Calculated properties

- bare Cu(100), ordered monolayer of the phosphonic acid C12H11O3P (R-PO(OH)2 → RPO3H* + ½ H2, R = biphenyl-4-yl), 5.26 molecules per nm², 2 per cell: r²SCAN+rVV10 on rev-vdW-DF2 geometries (remark: not checked against measurements; a proton has passed between the heads, so the equation gives their average form) per-molecule reaction energy ΔEr (from the uncoated surface and gaseous reactant, ΔEr < 0 favorable) -2.42 eV
- pristine α-Al2O3(0001), ordered monolayer of the thiol C12H26S (R-SH → RS* + H*, R = dodecyl, H* on a surface anion), 2.56 molecules per nm², 1 per cell: rev-vdW-DF2 (remark: not checked against measurements) per-molecule reaction energy ΔEr (from the uncoated surface and gaseous reactant, ΔEr < 0 favorable) -2.35 eV, energy change per unit area on reaction of the gas with the uncoated surface (negative if energy is released) -6.0 eV/nm²
- pristine m-HfO2(-111), ordered monolayer of the amine C10H6F17N (R-NH2 → RNH2*, R = 1H,1H,2H,2H-perfluorodecyl), 3.44 molecules per nm², 3 per cell: optB88-vdW on rev-vdW-DF2 geometries (remark: not checked against measurements) per-molecule reaction energy ΔEr (from the uncoated surface and gaseous reactant, ΔEr < 0 favorable) -2.37 eV